Calculated properties

| crystal | symmetry | system | method | result |
|---|---|---|---|---|
| Ag₅Al | - | (101̄0)-oriented film, thickness ≈ 9 Å, indexed as {11-20} in the underlying hexagonal cell, Au substituted for the outermost Ag | r²SCAN | density of electronic states g(E) within roughly 0.2 eV on either side of the Fermi level 0.323 states/eV per atom |
| hexagonal Ti₄InC₂P | P6̄m2, #187 | (112̄0) facet, 7.8 Å thick film | TASK | density of electronic states g(E) within roughly 0.2 eV on either side of the Fermi level 0.464 states/eV per atom |
| hexagonal close-packed Ni | - | (112̄0) facet, 7.3 Å thick film | WC | density of electronic states g(E) within roughly 0.2 eV on either side of the Fermi level 1.640 states/eV per atom; spin polarization ratio near the Fermi energy -80.26 %; highest spin magnetic moment among all atomic sites 0.795 Bohr magnetons |
| rhombohedral HfTiNi₂ | R3̄m, #166 | (112̄0) facet, 8.3 Å thick film | r²SCAN | density of electronic states g(E) within roughly 0.2 eV on either side of the Fermi level 0.785 states/eV per atom |